Calculated properties

Rb3SbSe4 (space group Pnma) / r2SCAN+rVV10 / EFG Vzz (Sb) -3.50 ×10²¹ V/m² / antimony electric field gradient (EFG) asymmetry parameter 0.87 / magnitude of the Sb quadrupole coupling constant 45.9 MHz / highest ν_NQR(Sb) 12.4 MHz